Calculated properties

* trigonal CoCu₂Al₃(112̄0) (P3m1, no. 156), thickness t = 4.1 Å: HSE (remark: doubtful: it includes the strain energy of another functional's geometry) surface energy γ 1.3 J/m²
* CrPd2Au6 (C2/m), (001) surface, 18.2 Å film: TM (remark: not the ground state; doubtful: it includes the strain energy of another functional's geometry) surface energy γ 1.6 J/m²
* hexagonal EuPdP(112̄0) (P6₃/mmc, no. 194), thickness t = 4.1 Å: r²SCAN surface energy γ 1.2 J/m²
* tetragonal YZnRhGe₂(100) (I4̄m2, no. 119), thickness t = 8.0 Å: r2SCAN+rVV10 surface energy γ 1.6 J/m²
* cubic CuSn₂(311) (Fm3̄m, no. 225), thickness t = 9.6 Å: DFT-LDA (remark: doubtful: it includes the strain energy of another functional's geometry) surface energy γ 0.7 J/m²
* monoclinic SrAgO₂(110) (C2/m, no. 12), thickness t = 20.0 Å: r2SCAN+rVV10 surface energy γ 1.6 J/m²
* monoclinic Ba₅Ga₂Bi₅(110) (C2/m, no. 12), thickness t = 13.4 Å: r²SCAN surface energy γ 0.5 J/m²
* Sc2Se3 (P21/m), (010) surface, 13.3 Å film: HISS (remark: doubtful: it includes the strain energy of another functional's geometry) surface energy γ 0.7 J/m²